CoMnF<sub>6</sub> (C2, No. 5)
functional: PBE+U
mean atomic volume: 13.4 A^3/atom

BaSrBiS4 (Cm, No. 8)
functional: r2SCAN+rVV10
formation energy from the elements: -1.58 eV per atom

AgMnF3 (R-3c, No. 167), start: r²SCAN
functional: DFT (r2SCAN)
r2SCAN mean-field band gap underlying one-shot GW: 0.92 eV

YHf4OsAu4 (P4/m)
functional: PBE
total magnetic moment per atom: 0.00 μ_B/atom

BeMnO<sub>2</sub> (I-42d, No. 122)
functional: r²SCAN
mean atomic volume: 9.3 A^3/atom

CoNiB2 (Pmc21)
functional: r²SCAN
mean atomic volume: 7.8 A^3/atom

CeV<sub>2</sub>O<sub>7</sub> (Cmc2<sub>1</sub>, No. 36)
functional: r2SCAN+U
crystal density: 4.89 g/cm^3
formation energy ΔE<sub>cp</sub> relative to the most competing phases: 86 meV atom⁻¹

Ca<sub>2</sub>PbSnO<sub>6</sub> (R3, No. 146), spin-paired calculation
functional: r²SCAN
calculated E<sub>g</sub> (direct): 2.69 eV